Simulation summary

| Formula | Space group | Case | Theory | Remark | Result |
|---|---|---|---|---|---|
| tetragonal La4YSn3 | I4/mcm | - | HSE | - | calculated band gap 0.00 eV |
| CeCr2CSi2 | P4/mmm | neutral C-on-Si antisite, 24-atom cell | r²SCAN | - | near-Fermi-level density of states (DOS, window half-width ≈ 0.4 eV) 1.137 states/eV per atom |
| monoclinic Sn3S4Se2 | C2/m | - | PBEsol+D3(BJ) | doubtful | electron effective mass 0.36 m_e |
| Pd8AuIn2 | C2/m | - | GGA-PBEsol | - | Debye temperature from elastic constants 279.7 K |
| monoclinic SnGeTe2 | C2 | substitutional Tl on the Sn site (site 2 of 3), site fraction 1/9 | WC | doubtful: it includes the strain energy of another functional's geometry | energy of substitution -0.10 eV |
| orthorhombic NbMoPd4(110) slab | Pmmm | t_film = 4.5 Å | GGA-PBEsol | - | surface energy 2.03 J/m² |
| hexagonal PdNi5(11-20) slab | P-6m2 | t_film = 7.6 Å | EAM (force field) | - | surface energy 1.81 J/m² |
| Sr3PbTe4 | P4/mmm | - | N12-SX | - | calculated band gap 1.88 eV |